With rev-vdW-DF2, we obtain for SiH3SiHSiH3 adsorbate on delta-Ni2Si(100) indexed with b < a < c, Ni termination, precovered with CH2CHCH2 at 2.9 nm⁻² (1.05 nm² surface supercell) (remark: this method missed its lab check on clean surfaces; the layer rearranges into a higher form than its reference, and a lower one may exist; an adsorbate has partly split; an adsorbed state may be short-lived; a bond is so stretched that an adsorbate may be little more than its pieces) a change in adsorption energy from the clean surface (positive if weaker) of 2.06 eV.
With optB88-vdW//rev-vdW-DF2, we obtain for NbF5 on NbSi2(10-12) with Si termination and an I precoverage of 5.2 per nm² (1.53 nm² surface supercell) (remark: the same calculation in rev-vdW-DF2 missed its lab check on clean surfaces; a ligand has nearly left the adsorbed molecule; it binds differently on the clean surface) a change in adsorption energy from the clean surface (positive if weaker) of 0.06 eV.
With rev-vdW-DF2, we obtain for HCOO adsorbed on Ir(111) precovered with 1.9 (EtCp) per nm² (1.61 nm² cell) (remark: this method missed its lab check on clean surfaces; the clean surface's cell may differ in width) a change in adsorption energy from the clean surface (positive if weaker) of 0.07 eV.
Calculations on SiCl4(ads) on Si-terminated t-MoSi2(112) (Mo precoverage = 19.4 nm⁻²) (1.24 nm² surface supercell) with rev-vdW-DF2 (remark: this method missed its lab check on clean surfaces; an adsorbed state may be short-lived; it may split as it lands; it binds differently on the clean surface) yield a change in adsorption energy from the clean surface (positive if weaker) of -0.62 eV.
Calculations on the COOH adsorbate on molybdenum (321) with ethylbenzene preadsorbed at an areal density of 1.2 nm⁻² (1.67 nm² cell, PhEt: ethylbenzene) with rev-vdW-DF2 (remark: this method missed its lab check on clean surfaces; the clean surface's cell may differ in width) yield a change in adsorption energy from the clean surface (positive if weaker) of -0.06 eV.
Calculations on SiH3SiHSiH3* on Co/Si-terminated CoSi(100) with 1.9 EtCp/nm² (1.56 nm² surface supercell) with rev-vdW-DF2 (remark: this method missed its lab check on clean surfaces; the clean surface's cell may differ in width) yield a change in adsorption energy from the clean surface (positive if weaker) of 0.58 eV.
Calculations on SiH3N(CH3)2 adsorbed on Ni/Si-terminated NiSi(111) precovered with 1.9 dmap per nm² (1.54 nm² cell, dmap: 1-dimethylamino-2-propoxide) with optB88-vdW//rev-vdW-DF2 (remark: the same calculation in rev-vdW-DF2 missed its lab check on clean surfaces; an adsorbed state may be short-lived; it may split as it lands; the layer has a lower arrangement that the search missed; the clean surface's cell may differ in width; it binds differently on the clean surface) yield a change in adsorption energy from the clean surface (positive if weaker) of 0.12 eV.
Calculations on BH2 on the (0001) face of ruthenium precovered by N,N′-dimethylacetamidinate at 3.1 per nm² (1.59 nm² cell, Me-amd: N,N'-dimethylacetamidinate) with r2SCAN+rVV10//rev-vdW-DF2 (remark: the same calculation in rev-vdW-DF2 missed its lab check on clean surfaces; the clean surface's cell may differ in width) yield a change in adsorption energy from the clean surface (positive if weaker) of 0.34 eV.
With r2SCAN+rVV10//rev-vdW-DF2, we obtain for Rh(hfac)(CO)2 adsorbed on Rh(111) precovered with 10.2 Si per nm² (1.57 nm² cell, hfac: hexafluoroacetylacetonate) (remark: the same calculation in rev-vdW-DF2 missed its lab check on clean surfaces; the surface itself rearranges; the slab's lower magnetic state isn't used; it binds differently on the clean surface) a change in adsorption energy from the clean surface (positive if weaker) of 0.43 eV.
With optB88-vdW//rev-vdW-DF2, we obtain for atomic H adsorbed on Al/Ni-terminated NiAl(110) precovered with 2.4 dmap per nm² (1.64 nm² cell, dmap: 1-dimethylamino-2-propoxide) (remark: the same calculation in rev-vdW-DF2 missed its lab check on clean surfaces; the layer rearranges into a lower form than its reference; the clean surface's cell may differ in width) a change in adsorption energy from the clean surface (positive if weaker) of -0.06 eV.
Calculations on AlI3 adsorption on Al-terminated θ-phase CuAl2(001) bearing 2.2 preadsorbed 1,1,1,5,5,5-hexafluoroacetylacetonate ligands per nm² (1.83 nm² cell, hfac: hexafluoroacetylacetonate) with optB88-vdW//rev-vdW-DF2 (remark: the same calculation in rev-vdW-DF2 missed its lab check on clean surfaces; the surface itself rearranges; the layer rearranges into a higher form than its reference, and a lower one may exist; an adsorbed state may be short-lived; the layer has a lower arrangement that the search missed; the search may have missed a lower arrangement of the layer; the clean surface's cell may differ in width; it binds differently on the clean surface) yield a change in adsorption energy from the clean surface (positive if weaker) of 1.19 eV.
Calculations on CH3 adsorbed on Al-terminated RuAl(100) precovered with 3.1 (Cp) per nm² (1.61 nm² cell) with r2SCAN+rVV10//rev-vdW-DF2 (remark: the same calculation in rev-vdW-DF2 missed its lab check on clean surfaces; the clean surface's cell may differ in width) yield a change in adsorption energy from the clean surface (positive if weaker) of 0.29 eV.